Within r2SCAN+rVV10, CeCsF2Se (Cmcm, no. 63) is found to have a formation energy of -3.1 eV/atom.
BrCl2F3Rb6 (C2/m, no. 12) was studied in r2SCAN+rVV10, where its F 2p electron count per atom (filled states) equals 5.9 and its occupied F 2p band center relative to the valence band maximum equals -1.62 eV.
Within r2SCAN, BaCa4Mg2 intermetallic (Cmmm, no. 65) is found to have an EFG V_zz (Ba) of 1.36 ×10²¹ V/m², an asymmetry parameter η of the Ba EFG tensor of 0.36, a Ba quadrupolar coupling magnitude of 7.75 MHz, a highest nuclear quadrupole resonance frequency of barium of 3.96 MHz, an EFG V_zz (Mg) of -0.89 ×10²¹ V/m² and an asymmetry parameter η of the Mg EFG tensor of 0.05.
C10H10AgBF4N4S (P21212, no. 18) was studied in r2SCAN+rVV10, where its calculated smallest direct gap equals 2.92 eV.